the transition state of the gas-phase oxidative addition IrCl3 + NH3 → IrH(NH2)Cl3, singlet path by ωB97X-D3(BJ) (remark: spin-contaminated) => imaginary-mode wavenumber (magnitude) 1312 cm⁻¹, r(Cl–N) for the extra bond linking the two reactants 4.19 Å, Mayer bond order of the additional Cl–N bond between the two reactants 0.12, q_Hirshfeld (first reactant fragment) -0.25 e, magnitude of the net spin population on the first reactant's atoms 0.43
low-density a-InGaZnO4 (ρ = 4.75 g/cm³), In atom (neighbours O at 2.13, 2.14, 2.17 and 2.33 Å; H at 1.74 Å; nearest metal Zn at 2.87 Å; 1.74 Å from the defect) at interstitial H (charge -1; as H on metal; nearest metals In at 1.7 Å, In at 3.0 Å, Ga at 3.2 Å, In at 3.3 Å and Zn at 3.6 Å) by r2SCAN meta-GGA (remark: not checked against measurements; a learned potential made the glass; usually not the lowest form at this charge; without the cell's charged background, about 0.2 eV higher per unit of positive charge; with the core hole its sign may differ) => ΔE_B(In 1s, initial state) with respect to the pristine-film In average -0.26 eV, initial-state contribution to the In 1s binding energy shift, referenced to the same atom with no defect present -0.58 eV
aqueous [Cu(C4H5NO4)(H2O)3], octahedral, doublet, ligand bound by 1 amine N and 2 carboxyl O; ligand, in any protonation state: iminodiacetate by B3LYP-D4/C-PCM with no outer waters => Cu–O(carboxyl) distance 1.982 Å, Cu–N(amine) distance 2.001 Å, d_min(Cu–OH2) 2.044 Å, length of the longest copper–water bond 2.511 Å
6-layer stack of BN in Ab Bc Ab Bc Ab Bc stacking, registry given bottom first, anions in caps by HSE06 on r2SCAN+rVV10 geometries (remark: not checked against measurements) => average electrostatic potential at the atoms of layer 2 relative to those of layer 1 (layers numbered from the bottom) 130.9 mV, average electrostatic potential at the atoms of layer 3 relative to those of layer 2 (layers numbered from the bottom) -109.7 mV, average electrostatic potential at the atoms of layer 4 relative to those of layer 3 (layers numbered from the bottom) 111.7 mV, average electrostatic potential at the atoms of layer 5 relative to those of layer 4 (layers numbered from the bottom) -112.8 mV, average electrostatic potential at the atoms of layer 6 relative to those of layer 5 (layers numbered from the bottom) 87.8 mV
bare Ru(0001), N atom (bonded to 3 Ru of the surface) of adsorbed atomic N, coverage 0.99 per nm² by r2SCAN ΔSCF on r2SCAN+rVV10 geometries => N 1s core-level binding energy (CLBE, Fermi-level reference, aligned to one measured peak) 396.99 eV
conversion of the SiH3OC(CH3)(CHC(CH3)(O)) adsorbate to acetylacetonate and SiH3 adspecies at the Si-terminated (011) face of PtSi (Miller indices for a unit cell with b < a < c), acac: acetylacetonate by optB88-vdW//rev-vdW-DF2 (remark: the same calculation in rev-vdW-DF2 missed its lab check; the saddle is mainly another motion than the bond's breaking) => TS energy vs. gas-phase reactant -1.49 eV
the reaction CH3CHOH* → CH2CHOH* + H* on Ni(111) by optB88-vdW//rev-vdW-DF2 (remark: not checked against measurements) => ΔE of reaction with adsorbates at infinite separation -0.14 eV
MoO2 adsorbed on Mo(110) by detailed balance with unit sticking on r2SCAN+rVV10//rev-vdW-DF2 (remark: the same calculation in rev-vdW-DF2 missed its lab check on binding energies; some starts fell apart, so it may be short-lived) => common logarithm of the desorption rate coefficient k_des in s⁻¹ at 200 °C -51.3, common logarithm of the desorption rate coefficient k_des in s⁻¹ at 300 °C -39.1, common logarithm of the desorption rate coefficient k_des in s⁻¹ at 400 °C -30.6